We ran GGA-PBEsol on Zn7S4Se3 (R3m) (+1.5% biaxial strain in the (0001) plane) and found that its volume per atom is 21 Å³/atom.